Calculations on stannite Cu2CdGeSe4 (I-42m) with hybrid DFT (HSE06) yield a computed bandgap energy of 0.9 eV. In the lab, it shows a band gap of 1.29 eV (stannite, 300 K, indirect).